## rutile titania, Ni dopant on a Ti site, net spin 1 μB at charge +1 and 0 μB at charge 0
HSE06 results
remark: one charge is never the lowest (negative U); the spin is unsure; the same atoms are lower as another defect; depends on the cell's size; the host also self-traps holes; from an extrapolated curve; such barriers missed their lab check, and real ones can be far lower
classical capture barrier from the configuration-coordinate curves (hole capture at charge 0): 0.13 eV
Marcus capture barrier (hole capture at charge 0): 0.11 eV

## monoclinic hafnia, Sc–vacancy complex (Sc_Hf–V_O), on the O site with 3 Hf neighbours at a mean 2.08 Å, net spin 0 μB at charge +1 and 1 μB at charge 0, in a metastable form at charge 0
HISS results
remark: from an extrapolated curve; such barriers missed their lab check, and real ones can be far lower
classical capture barrier from the configuration-coordinate curves (electron capture at charge +1): 0.05 eV